At the r2SCAN level, Mg3BiSb [P3m1, No. 156] shows a NLO coefficient d_powder of 7.82 pm/V, a max. d_SHG (all polarizations parallel) of 11.2 pm/V and a Miller's delta of 0.005 pm/V. At the r2SCAN with spin–orbit coupling level, p-type transport in ilmenite-type zinc metatitanate [R-3, No. 148] shows an absolute Seebeck coefficient S(T = 600 K) at doping level N = 1e+18 cm⁻³ of 830 uV/K, an absolute Seebeck coefficient S(T = 600 K) at doping level N = 1e+19 cm⁻³ of 631 uV/K, an absolute Seebeck coefficient S(T = 600 K) at doping level N = 1e+20 cm⁻³ of 433 uV/K and an absolute Seebeck coefficient S(T = 600 K) at doping level N = 1e+21 cm⁻³ of 239 uV/K. At the r2SCAN level, CeHf7O16 [P1, No. 1] shows a frequency-pressure slope of the highest phonon mode of 3.4 cm-1/GPa, a mode gamma of the highest-energy phonon of 0.99, a minimum Grüneisen coefficient of vibrational modes with wavenumbers of at least 50 cm-1 of 0.82 and a B of 210 GPa. At the r2SCAN level, boron trioxide-I shows a per-axis rms displacement of B atoms from equilibrium at 0 K of 0.054 Å and a per-axis rms displacement of O atoms from equilibrium at 0 K of 0.057 Å. At the r2SCAN level, Nb15Ru [Pm-3m, No. 221] shows a ħΩ_p of 7.1 eV, a ⟨v_F²⟩^(1/2) of 0.53 ×10⁶ m/s, a spin-summed density of states at the Fermi energy of 1.18 per eV per atom, an Eliashberg coupling constant λ of 1.03, a transport electron-phonon coupling constant of 1.01 and a phonon energy ħω where cumulative λtr(ω) reaches λtr/2 of 18 meV. According to r2SCAN+rVV10, Ba2OSe [Pnma, No. 62] has a gravimetric heat capacity at constant volume (298 K) of 0.256 J g⁻¹ K⁻¹. According to r2SCAN, CaCTeO5 [Pbca, No. 61] (temp. 600 K) has a phonon frequency below which 50% of the heat is carried for a grain size of 100 nm of 47 cm^-1 and a phonon frequency below which 90% of the heat is carried for a grain size of 100 nm of 193 cm^-1. According to r2SCAN, YAuSnS3 [Pnma, No. 62] (temp. 600 K) has a force from third-order IFCs as % of that from second-order IFCs at classical thermal displacements of 29, a four-phonon percentage of the total scattering rate of heat-carrying phonons of 24 and a tunnelling contribution as a percentage of thermal conductivity of 28. At the r2SCAN with spin–orbit coupling level, electrons in the conduction band of Na2LiAlP2 [Cmce, No. 64] shows an absolute Seebeck coefficient S(T = 300 K) at doping level N = 1e+18 cm⁻³ of -551 uV/K, an absolute Seebeck coefficient S(T = 300 K) at doping level N = 1e+19 cm⁻³ of -355 uV/K, an absolute Seebeck coefficient S(T = 300 K) at doping level N = 1e+20 cm⁻³ of -170 uV/K and an absolute Seebeck coefficient S(T = 300 K) at doping level N = 1e+21 cm⁻³ of -40 uV/K. According to r2SCAN with spin–orbit coupling, electrons in the conduction band of ordered CuGaTe0.5Se1.5 [C2, No. 5] (remark: The undoped crystal's own electrons and holes change the coefficient by 10 μV/K or more up to 10¹⁸ per cm³ at 900 K, and the second set's often at heavier doping and lower temperature too. Those values hang on the gap, and on giving electrons and holes the same relaxation time. r2SCAN usually makes a gap too narrow. HSE06 gives these bands a gap of 1.22 eV) has an absolute Seebeck coefficient S(T = 900 K) at doping level N = 1e+18 cm⁻³ of -257 uV/K, an absolute Seebeck coefficient S(T = 900 K) at doping level N = 1e+19 cm⁻³ of -166 uV/K and an absolute Seebeck coefficient S(T = 900 K) at doping level N = 1e+20 cm⁻³ of -93 uV/K. According to r2SCAN, ZnPtF6 [R-3] has a first moment of the normalized zinc partial phonon density of states of 186 cm^-1, a first moment of the normalized platinum partial phonon density of states of 198 cm^-1 and a first moment of the normalized fluorine partial phonon density of states of 335 cm^-1. At the r2SCAN with spin–orbit coupling level, electrons in SrO [Pm-3m] shows a maximum power factor per unit relaxation time (PF/τ) at 300 K of 8.6 ×10¹⁰ W/(m K² s), a maximum power factor per unit relaxation time (PF/τ) at 600 K of 24 ×10¹⁰ W/(m K² s) and a maximum power factor per unit relaxation time (PF/τ) at 900 K of 44 ×10¹⁰ W/(m K² s).